First-principles data

bare anatase TiO2(101), reaction Si2Cl6 → SiCl3* + SiCl3* (dissociative adsorption; SiCl3 = trichlorosilyl), 1.16 nm² cell by RPBE//r2SCAN+rVV10 (remark: r2SCAN+rVV10 missed its lab check on barriers) => activation barrier (from the adsorbed state) 1.20 eV, transition-state energy (relative to the separated reactants) 2.36 eV, reverse barrier 1.01 eV, overall barrier (largest rise from any state to a later one) 2.36 eV